First-principles data

Formula & Symmetry & Method & Result \\
\hline
CrTiN & P4/nmm & r²SCAN & electrons per atom (filled shells, Cr 3d) 5.0; band centre from the Fermi level (filled shells, Cr 3d) -2.58 eV; electrons per atom (filled shells, Ti 3d) 2.5; band centre from the Fermi level (filled shells, Ti 3d) -3.74 eV; electrons per atom (filled shells, N 2p) 4.2; band centre from the Fermi level (filled shells, N 2p) -5.79 eV \\
CeEuAgSi3 & Fmmm & r²SCAN & electrons per atom (filled shells, Eu 4f) 6.8; band centre from the Fermi level (filled shells, Eu 4f) -0.34 eV; electrons per atom (filled shells, Ag 4d) 9.7; band centre from the Fermi level (filled shells, Ag 4d) -5.89 eV; electrons per atom (filled shells, Si 3p) 2.9; band centre from the Fermi level (filled shells, Si 3p) -3.26 eV \\
NpNiTlSe$_{3}$ & P2$_{1}$/m & r²SCAN+rVV10 & electrons per atom (filled shells, Tl 6s) 1.9; band centre from the Fermi level (filled shells, Tl 6s) -4.83 eV; electrons per atom (filled shells, Tl 6p) 0.9; electrons per atom (filled shells, Ni 3d) 8.7; band centre from the Fermi level (filled shells, Ni 3d) -2.14 eV; electrons per atom (filled shells, Np 6d) 2.2 \\
In$_{5}$Pd$_{3}$Sr$_{2}$ & Cmc2$_{1}$ & r²SCAN & electrons per atom (filled shells, Pd 4d) 9.4; band centre from the Fermi level (filled shells, Pd 4d) -3.01 eV; electrons per atom (filled shells, In 5s) 1.3; band centre from the Fermi level (filled shells, In 5s) -5.41 eV; electrons per atom (filled shells, In 5p) 2.1; band centre from the Fermi level (filled shells, In 5p) -2.53 eV \\
CrVO4-type VInO$_{4}$ & - & r²SCAN & electrons per atom (filled shells, In 5s) 0.5; band centre from the valence band top (filled shells, In 5s) -4.91 eV; electrons per atom (filled shells, In 5p) 0.6; band centre from the valence band top (filled shells, In 5p) -3.25 eV; electrons per atom (filled shells, V 3d) 2.9; band centre from the valence band top (filled shells, V 3d) -2.85 eV \\
Ga$_{3}$Ru$_{2}$Sr & Cmcm & r²SCAN & electrons per atom (filled shells, Ru 4d) 7.5; band centre from the Fermi level (filled shells, Ru 4d) -2.03 eV; electrons per atom (filled shells, Ga 4s) 1.1; band centre from the Fermi level (filled shells, Ga 4s) -6.77 eV; electrons per atom (filled shells, Ga 4p) 2.2; band centre from the Fermi level (filled shells, Ga 4p) -3.01 eV \\
Na3BiPu2Se6 & C2/m & r²SCAN+rVV10 & electrons per atom (filled shells, Bi 6s) 2.0; band centre from the valence band top (filled shells, Bi 6s) -10.41 eV; electrons per atom (filled shells, Bi 6p) 2.2; electrons per atom (filled shells, Pu 6d) 2.0; electrons per atom (filled shells, Pu 5f) 5.3; band centre from the valence band top (filled shells, Pu 5f) -0.58 eV \\
Cr$_{2}$CoSe$_{4}$ & C2/m & r²SCAN & electrons per atom (filled shells, Co 3d) 7.5; band centre from the valence band top (filled shells, Co 3d) -2.90 eV; electrons per atom (filled shells, Cr 3d) 4.8; band centre from the valence band top (filled shells, Cr 3d) -2.40 eV; electrons per atom (filled shells, Se 4p) 4.6; band centre from the valence band top (filled shells, Se 4p) -3.33 eV \\
CeSBr$_{3}$ & C2/m & r²SCAN+U & electrons per atom (filled shells, Ce 5d) 1.9; electrons per atom (filled shells, Ce 4f) 1.0; band centre from the Fermi level (filled shells, Ce 4f) -0.61 eV; electrons per atom (filled shells, S 3p) 4.1; band centre from the Fermi level (filled shells, S 3p) -3.15 eV; electrons per atom (filled shells, Br 4p) 5.3 \\
AlGaTi & Cmcm & r²SCAN & electrons per atom (filled shells, Al 3p) 2.2; band centre from the Fermi level (filled shells, Al 3p) -3.41 eV \\
Zn$_{3}$Ru$_{2}$La$_{2}$ & C2/m & r²SCAN & electrons per atom (filled shells, Zn 3d) 9.9; band centre from the Fermi level (filled shells, Zn 3d) -7.05 eV \\
ordered KI$_{0.375}$Br$_{0.5}$Cl$_{0.125}$ & R$\bar{3}$m & r²SCAN+rVV10 & electrons per atom (filled shells, K 3p) 6.0; band centre from the valence band top (filled shells, K 3p) -12.06 eV; electrons per atom (filled shells, I 5p) 5.7; band centre from the valence band top (filled shells, I 5p) -0.50 eV; electrons per atom (filled shells, Br 4p) 5.8; band centre from the valence band top (filled shells, Br 4p) -1.09 eV \\
PdRh$_{2}$YB & P4/mmm & r²SCAN & electrons per atom (filled shells, B 2p) 2.4; band centre from the Fermi level (filled shells, B 2p) -4.83 eV \\
ZrInAgBr$_{6}$ & P$\bar{3}$1c & r²SCAN+rVV10 & electrons per atom (filled shells, Ag 4d) 9.9; band centre from the valence band top (filled shells, Ag 4d) -2.50 eV; electrons per atom (filled shells, In 5s) 1.9; band centre from the valence band top (filled shells, In 5s) -2.49 eV; electrons per atom (filled shells, In 5p) 0.8; electrons per atom (filled shells, Zr 4d) 2.5 \\
GeTe$_{2}$O$_{6}$ & P2$_{1}$/c & r²SCAN & electrons per atom (filled shells, Ge 4s) 0.6; band centre from the valence band top (filled shells, Ge 4s) -7.74 eV; electrons per atom (filled shells, Ge 4p) 0.9; band centre from the valence band top (filled shells, Ge 4p) -4.72 eV; electrons per atom (filled shells, Te 5s) 1.4; band centre from the valence band top (filled shells, Te 5s) -7.70 eV \\
NpPbCs$_{2}$S$_{4}$ & P2/m & r²SCAN+rVV10 & electrons per atom (filled shells, Np 5f) 3.9; band centre from the valence band top (filled shells, Np 5f) -0.90 eV; electrons per atom (filled shells, S 3p) 4.8; band centre from the valence band top (filled shells, S 3p) -2.05 eV \\
Cs2SbAs2 & Fmmm & r²SCAN+rVV10 & electrons per atom (filled shells, Cs 5p) 6.0; band centre from the valence band top (filled shells, Cs 5p) -9.56 eV; electrons per atom (filled shells, Sb 5s) 1.7; band centre from the valence band top (filled shells, Sb 5s) -9.14 eV; electrons per atom (filled shells, Sb 5p) 3.6; band centre from the valence band top (filled shells, Sb 5p) -2.52 eV \\
SnAgTi & P6$_{3}$/mmc & r²SCAN & electrons per atom (filled shells, Sn 5p) 3.3; band centre from the Fermi level (filled shells, Sn 5p) -3.46 eV \\
MgCo$_{2}$P$_{2}$O$_{8}$F$_{2}$ & P$\bar{1}$ & r²SCAN+U & electrons per atom (filled shells, F 2p) 5.7; band centre from the valence band top (filled shells, F 2p) -3.92 eV \\
Ta3Au4 & I4/mmm & r²SCAN & electrons per atom (filled shells, Ta 5d) 4.1; band centre from the Fermi level (filled shells, Ta 5d) -2.66 eV; electrons per atom (filled shells, Au 5d) 9.5; band centre from the Fermi level (filled shells, Au 5d) -5.63 eV \\
RuCo$_{3}$La$_{4}$Si$_{4}$ & P$\bar{4}$m2 & r²SCAN & electrons per atom (filled shells, La 5d) 2.4; band centre from the Fermi level (filled shells, La 5d) -1.98 eV; electrons per atom (filled shells, La 4f) 0.2; band centre from the Fermi level (filled shells, La 4f) -1.75 eV; electrons per atom (filled shells, Co 3d) 7.9; band centre from the Fermi level (filled shells, Co 3d) -1.96 eV \\
LaCeVN4 & Cmcm & r²SCAN & electrons per atom (filled shells, La 5d) 1.3; band centre from the Fermi level (filled shells, La 5d) -3.07 eV; electrons per atom (filled shells, La 4f) 0.2; band centre from the Fermi level (filled shells, La 4f) -2.04 eV; electrons per atom (filled shells, Ce 5d) 1.6; band centre from the Fermi level (filled shells, Ce 5d) -2.93 eV \\
PdFe$_{3}$Sb$_{8}$ & P2/m & r²SCAN & electrons per atom (filled shells, Sb 5p) 3.3; band centre from the Fermi level (filled shells, Sb 5p) -3.27 eV \\
Ga$_{4}$HfSc & Immm & r²SCAN & electrons per atom (filled shells, Ga 4p) 2.3; band centre from the Fermi level (filled shells, Ga 4p) -4.17 eV \\
Co$_{2}$NiS$_{4}$ & Fd$\bar{3}$m & r²SCAN & electrons per atom (filled shells, Ni 3d) 8.7; band centre from the Fermi level (filled shells, Ni 3d) -1.98 eV; electrons per atom (filled shells, Co 3d) 7.7; band centre from the Fermi level (filled shells, Co 3d) -2.00 eV; electrons per atom (filled shells, S 3p) 4.5; band centre from the Fermi level (filled shells, S 3p) -4.40 eV \\
WMoTe2Se2 & P-3m1 & r²SCAN+rVV10 & electrons per atom (filled shells, Te 5p) 4.0; band centre from the valence band top (filled shells, Te 5p) -3.13 eV; electrons per atom (filled shells, Se 4p) 4.3; band centre from the valence band top (filled shells, Se 4p) -3.89 eV \\
TaSrTeO$_{6}$ & P$\bar{3}$1c & r²SCAN & electrons per atom (filled shells, Ta 5d) 2.3; band centre from the Fermi level (filled shells, Ta 5d) -5.95 eV; electrons per atom (filled shells, Te 5s) 1.2; band centre from the Fermi level (filled shells, Te 5s) -9.64 eV; electrons per atom (filled shells, Te 5p) 1.4; band centre from the Fermi level (filled shells, Te 5p) -7.66 eV \\
InZnAu$_{5}$ & Cmcm & r²SCAN & electrons per atom (filled shells, Au 5d) 9.7; band centre from the Fermi level (filled shells, Au 5d) -4.71 eV; electrons per atom (filled shells, Zn 3d) 10; band centre from the Fermi level (filled shells, Zn 3d) -7.77 eV; electrons per atom (filled shells, In 5s) 1.4; band centre from the Fermi level (filled shells, In 5s) -6.01 eV \\
KTl2LaCl6 & P21/c & r²SCAN+rVV10 & electrons per atom (filled shells, K 3p) 6.0; band centre from the valence band top (filled shells, K 3p) -11.58 eV; electrons per atom (filled shells, Tl 6s) 1.9; band centre from the valence band top (filled shells, Tl 6s) -2.80 eV; electrons per atom (filled shells, Tl 6p) 0.7; electrons per atom (filled shells, La 5d) 1.5 \\
Ga$_{2}$Au$_{2}$Cu$_{3}$ & C2/m & r²SCAN & electrons per atom (filled shells, Ga 4p) 2.6; band centre from the Fermi level (filled shells, Ga 4p) -4.30 eV \\
YSiF$_{7}$ & P2$_{1}$/c & r²SCAN & electrons per atom (filled shells, Y 4d) 0.9; band centre from the valence band top (filled shells, Y 4d) -2.63 eV; electrons per atom (filled shells, Si 3p) 0.6; band centre from the valence band top (filled shells, Si 3p) -4.46 eV; electrons per atom (filled shells, F 2p) 5.6; band centre from the valence band top (filled shells, F 2p) -1.90 eV \\
MnNiRb$_{2}$Cl$_{6}$ & R$\bar{3}$m & r²SCAN+U+rVV10 & electrons per atom (filled shells, Rb 4p) 6.0; band centre from the valence band top (filled shells, Rb 4p) -9.19 eV; electrons per atom (filled shells, Ni 3d) 8.3; band centre from the valence band top (filled shells, Ni 3d) -3.37 eV; electrons per atom (filled shells, Mn 3d) 5.2; band centre from the valence band top (filled shells, Mn 3d) -2.67 eV \\